DFT results

La₂GeBr₂ (P3̄m1), shear strain of +1.12% between the [11̄00] and [112̄0] directions / HSE06+D3 (remark: doubtful) / conduction-band effective mass: 0.34 m_e
VGaF₃ (Pm3̄m), +1% (001) biaxial strain / r2SCAN+rVV10 / magnetization M: 0.00 μB per atom
Bi4As3Se (Pm) / DFT (r2SCAN) / average DOS within approximately ±0.2 eV of the Fermi level: 0.372 states/eV per atom / G_VRH: 12.72 GPa / Hill-averaged Young's modulus: 34.34 GPa / Poisson's ratio ν_H in the Hill approximation: 0.349 / polycrystalline longitudinal sound velocity: 2.573 km/s / transverse sound velocity v_t of the polycrystalline aggregate: 1.238 km/s
InGa3NAs3 (P3m1) / DFT-PBEsol / average DOS within approximately ±0.2 eV of the Fermi level: 0.113 states/eV per atom
C₄H₃BrN₂ (P2₁/c), at a pressure of 1 GPa / HSE06+D3(BJ) / theoretical bandgap: 4.46 eV
Mn₃GeSn₂ (P6/mmm), ferromagnetic order / DFT (LDA) (remark: doubtful: it includes the strain energy of another functional's geometry) / E_form: 0.13 eV per atom
DyInSe₂ (R3̄m) / DFT-PBEsol (remark: doubtful) / average DOS within approximately ±0.2 eV of the Fermi level: 1.859 states/eV per atom
NiGaO₃ (P6₃/mmc) / hybrid DFT (HSE06) / magnetization M: 0.20 μB per atom
Pt₅S₅O₃ (Cm) / optB86b-vdW / average DOS within approximately ±0.4 eV of the Fermi level: 0.344 states/eV per atom
Ba₂GaAgO₄ (P4/mmm), lattice fixed to that of Ba₂ScAgO₄ / DFT (r2SCAN) / theoretical min. direct gap: 1.490 eV
chalcopyrite ZnGeP2 (I-42d), +1% uniaxial strain along [110] / PET-OMAD-S (machine-learned potential) / strain energy: 0.764 meV per atom / σ_uniaxial (tensile > 0): 1.244 GPa
V₃Co₂ (C2/c) / MACE-MPA-0 (machine-learned potential) / atomic volume: 12.1 Å3/atom